{"formula": "MoNb", "sg": "Fd-3m", "xc": "TM", "calculated bandgap [eV]": 0.00}
{"formula": "CdZn3Se3Te", "sg": "Cm", "case": "uniaxial [001] strain of +3%", "xc": "LDA", "elastic strain energy [meV per atom]": 4.325, "uniaxial stress (+ tensile, − compressive) [GPa]": 1.907}
{"formula": "AlIn3Ga2As2P4", "sg": "C2", "xc": "PBEsol", "mean atomic volume [A^3/atom]": 23.5}
{"formula": "Sn2S3Se", "sg": "P-1", "case": "biaxially strained by -0.8% in the (100) plane", "xc": "r²SCAN+D3(BJ)", "maximum first-shell Se–neighbour separation r_max [angstrom]": 2.677, "lattice strain Δd/d0 of the (100) planes [%]": 0.566}